{"formula": "LaGdO2Te", "sg": "P3m1", "xc": "PBE", "net moment [μB per atom]": 1.4}
{"formula": "tetragonal Li6MnO5", "sg": "I4mm", "xc": "r²SCAN", "net moment [μB per atom]": 0.2}
{"formula": "Hf3ZrV2", "sg": "Fd-3m", "xc": "PBE", "net moment [μB per atom]": 0.0}
{"formula": "monoclinic Co5Pt3Pd2", "sg": "P2/m", "case": "FM", "xc": "rSCAN", "net moment [μB per atom]": 1.2}
{"formula": "hexagonal CoNi", "sg": "P63/mmc", "case": "in the CoCu lattice", "xc": "WC", "net moment [μB per atom]": 1.2, "experiment": "unstrained CoNi (Fm-3m): saturation moment per atom = 1.2 μB (extrapolated to 0 K and infinite field, magnetic induction)"}
{"formula": "rhombohedral Ta2Mo4Fe7", "sg": "R-3m", "xc": "PBE", "net moment [μB per atom]": 0.0}
{"formula": "hexagonal MnSe", "sg": "P63/mmc", "xc": "HSEsol", "net moment [μB per atom]": 0.0}
{"formula": "goethite (HFeO2)", "sg": "Pnma", "xc": "PBEsol+U", "net moment [μB per atom]": 0.0}
{"formula": "B20 MnGe", "xc": "r²SCAN", "net moment [μB per atom]": 1.1, "experiment": "saturation moment per atom = 0.95 μB (B20, in a saturating field, 5 K, approximate; field-induced technical saturation above about 13 T, helimagnet, magnetization curves)"}
{"formula": "AlVAs2I2", "sg": "Cm", "case": "-4.5% uniaxial strain along [010], other dimensions held", "xc": "PBE+D3(BJ)", "net moment [μB per atom]": 0.1}
{"formula": "L10 MnGa", "sg": "P4/mmm", "case": "(001) in-plane biaxial strain of +1.5%", "xc": "PBEsol", "net moment [μB per atom]": 1.2}
{"formula": "cubic MgCuAl4O8", "sg": "F-43m", "xc": "PBE", "net moment [μB per atom]": 0.1}